DFT results

[LDA] trigonal Al3Sc9O2 (space group No. 164), Sn atom occupying an Al lattice site (Sn_Al) (site 1 of 2), on 1 of 6 sublattice sites: DOS within ~0.4 eV of EF = 0.874 states/eV per atom
[HSEsol] tetragonal Al9CuAgTi (space group No. 99), neutral antisite Ag on the Al sublattice (Ag_Al) (next to 8 Al and 4 Ti), supercell of 24 atoms: DOS within ~0.4 eV of EF = 0.347 states/eV per atom
[GGA-PBEsol] trigonal V2Ta2CN3 (space group No. 156), neutral antisite C on the N sublattice (C_N) (site 1 of 3), supercell of 32 atoms: DOS within ~0.4 eV of EF = 0.682 states/eV per atom
[HSE] rhombohedral AgPt2Mg4 (space group No. 166), Ni atom occupying an Ag lattice site (Ni_Ag), on 1 of 4 sublattice sites: DOS within ~0.4 eV of EF = 0.304 states/eV per atom
[HSE12] tetragonal ZnCo2V2 (space group No. 127), neutral vacant Co site (Va_Co), supercell of 30 atoms: DOS within ~0.4 eV of EF = 0.320 states/eV per atom
[LAK] cubic Ru6Sc2B (space group No. 225): DOS within ~0.4 eV of EF = 1.154 states/eV per atom
[GGA-PBEsol] MgLa3O (space group Pm-3m), neutral Mg-on-La antisite, 40-atom cell: DOS within ~0.4 eV of EF = 0.861 states/eV per atom
[LDA] Pd3Bi2S2 (space group I213), neutral Pd vacancy, 28-atom cell: DOS within ~0.4 eV of EF = 0.312 states/eV per atom
[N12-SX] HfOsP (space group P31m), neutral Os vacancy, 27-atom cell: DOS within ~0.4 eV of EF = 0.277 states/eV per atom
[GGA-PBEsol] trigonal VNbCSn (space group No. 164), Zr atom occupying a vanadium lattice site (Zr_V), on 1 of 8 sublattice sites: DOS within ~0.4 eV of EF = 0.603 states/eV per atom
[r2SCAN+rVV10] monoclinic Ge7C (space group No. 6), Ga atom occupying a Ge lattice site (Ga_Ge) (site 3 of 7), on 1 of 28 sublattice sites: DOS within ~0.4 eV of EF = 0.112 states/eV per atom
[LDA] cubic ZnFe4Ta (space group No. 216), neutral N interstitial (N_i), supercell of 24 atoms: DOS within ~0.4 eV of EF = 0.891 states/eV per atom, spin polarisation near the Fermi level = -10.96 %, total spin moment per cell = 21.56 Bohr magnetons, largest on-site spin moment = 1.579 Bohr magnetons
[GGA-PBEsol] Hf3ZrC2N2 (space group P4mm), neutral Hf vacancy (site 1 of 3), 32-atom cell (remark: doubtful): DOS within ~0.4 eV of EF = 0.235 states/eV per atom
[HSE12s] trigonal Mo4Ta4Si4BC11 (space group No. 156): DOS within ~0.4 eV of EF = 0.327 states/eV per atom
[HSE] triclinic Sn4GeSi7 (space group No. 1), Bi atom occupying a Sn lattice site (Bi_Sn) (site 2 of 4), on 1 of 12 sublattice sites: DOS within ~0.4 eV of EF = 0.124 states/eV per atom
[HSE12] tetragonal RhNb (space group No. 123), Li atom occupying a Nb lattice site (Li_Nb), on 1 of 16 sublattice sites: DOS within ~0.4 eV of EF = 0.588 states/eV per atom
[r2SCAN+SOC] orthorhombic ZnRu2YLa (space group No. 44): DOS within ~0.4 eV of EF = 0.723 states/eV per atom
[GGA-PBEsol] Sc6FeRu8Sn3 (space group P-31m), far pair: DOS within ~0.4 eV of EF = 0.763 states/eV per atom, spin polarisation near the Fermi level = -21.65 %, total spin moment per cell = 4.337 Bohr magnetons, largest on-site spin moment = 1.978 Bohr magnetons
[GGA-PBEsol] monoclinic Y2La16Mg9 (space group No. 12), pair in the close arrangement: DOS within ~0.4 eV of EF = 1.189 states/eV per atom, E(pair) − E(isolated defects) = -0.013 eV
[r²SCAN] rock salt yttrium monotelluride (space group No. 225): DOS within ~0.4 eV of EF = 0.540 states/eV per atom, arithmetic mean of the Voigt and Reuss shear moduli = 24.54 GPa, Young's modulus (Voigt–Reuss–Hill average) = 65.51 GPa, elastic constant C11 = 158.1 GPa, elastic constant C12 = 20.12 GPa, elastic constant C44 = 10.14 GPa
[mBEEF] monoclinic InZr2N (space group No. 11), P atom occupying a N lattice site (P_N), on 1 of 8 sublattice sites: DOS within ~0.4 eV of EF = 0.517 states/eV per atom
[GGA-PBEsol] triclinic Al9TaTi2 (space group No. 2): DOS within ~0.4 eV of EF = 0.351 states/eV per atom
[LDA] tetragonal In5CoHf (space group No. 123): DOS within ~0.4 eV of EF = 0.495 states/eV per atom
[vdW-DF3-opt2] Au2Zn3Sn2 (space group P63/mmc): DOS within ~0.4 eV of EF = 0.337 states/eV per atom
[BEEF-vdW] orthorhombic Ag5Mg5SrBa (space group No. 47): DOS within ~0.4 eV of EF = 0.522 states/eV per atom, excess enthalpy over a mechanical mixture of Pmmm Sr2Mg5Ag5 and Pmmm Ba2Mg5Ag5 = 0.088 meV per atom
[HSE] tetragonal SnIn3Au2 (space group No. 115), neutral vacant In site (Va_In) (site 3 of 3), supercell of 24 atoms: DOS within ~0.4 eV of EF = 0.301 states/eV per atom
[HISS] monoclinic Pt7Ti (space group No. 12), Sc atom occupying a Ti lattice site (Sc_Ti), on 1 of 4 sublattice sites: DOS within ~0.4 eV of EF = 0.566 states/eV per atom
[GGA-PBEsol] tetragonal In2Rh3Mg (space group No. 123), Pb atom occupying an In lattice site (Pb_In), on 1 of 8 sublattice sites (remark: doubtful: the average over energy may be far from the value at the Fermi level itself, and can even change the other way): DOS within ~0.4 eV of EF = 0.304 states/eV per atom
[GGA-PBEsol] Cr3Si-type triniobium aluminide, Li atom occupying an Al lattice site (Li_Al), 6.25% Li substitution: DOS within ~0.4 eV of EF = 1.251 states/eV per atom
[BEEF-vdW] 6H-barium ruthenate, Lu atom occupying a Ba lattice site (Lu_Ba) (site 2 of 2), on 1 of 6 sublattice sites: DOS within ~0.4 eV of EF = 0.671 states/eV per atom
[GGA-PBEsol] hexagonal Ru2B3 (space group No. 194), Ga atom occupying a Ru lattice site (Ga_Ru), 25% Ga substitution: DOS within ~0.4 eV of EF = 0.454 states/eV per atom
[r²SCAN] Zr2Ti3NbN6 (space group P3m1), neutral Nb-on-Ti antisite (site 3 of 3), 48-atom cell (remark: doubtful: the cells may differ in a second way, such as a distortion that only some of them made, so their differences needn't come from the stated change): DOS within ~0.4 eV of EF = 0.375 states/eV per atom